{"formula": "CaAuBiSe3", "sg": "P21/m", "xc": "r2SCAN meta-GGA", "calculated smallest direct gap [eV]": 0.152}
{"formula": "Cs4Ga2H8ClF", "sg": "I4/mmm, tetragonal", "xc": "DFT (PBEsol)", "atomic volume [A^3/atom]": 23}